When MgCoIrGa (space group F-43m) is calculated with r2SCAN + SOC, the magnetocrystalline anisotropy constant is 1.48 MJ/m³ and the magnetocrystalline energy is 0.50 meV per magnetic atom.

When LaBiO₂Br₂ (space group P4mm) is calculated with r2SCAN+rVV10, the first-neighbor distance r(Bi–O) is 2.32 Å, the first-neighbor distance r(La–O) is 2.40 Å, the first-neighbor distance r(La–Br) is 3.19 Å and the first-neighbor distance r(Bi–Br) is 3.28 Å.

We ran HSE06 on Ba6Te5S (space group C2/m) and found that its theoretical bandgap is 2.33 eV.

When SrLa₂Te₄ (space group Cmcm) is calculated with r2SCAN+rVV10, the average atomic basin volume of strontium from Bader analysis is 21.8 Å³, the average atomic basin volume of lanthanum from Bader analysis is 23.6 Å³ and the average atomic basin volume of tellurium from Bader analysis is 49.4 Å³.

When LiUO₂(AsO₄)·4H₂O (space group P4/n) is calculated with r2SCAN + SOC, the valence-band spin-splitting energy is 0.00 meV, the k-linear spin-splitting coefficient of the valence band is 0.00 eV Å, the magnitude of the conduction-band spin splitting is 0.00 meV and the spin-splitting parameter α of the conduction band is 0.00 eV Å.

We ran r2SCAN on HfTi₅Zn₆ (space group Immm) and found that its average volume per atom is 15.7 Å^3/atom.

We ran r2SCAN+rVV10 on orthorhombic inverse perovskite Sr₃SiO and found that its average QTAIM charge of Sr is 1.34 e, its average QTAIM charge of Si is -2.47 e and its average QTAIM charge of O is -1.55 e.

We ran r2SCAN on Rh₃IrGa₄ (space group P4/mmm) and found that its heat of formation is -0.66 eV/atom.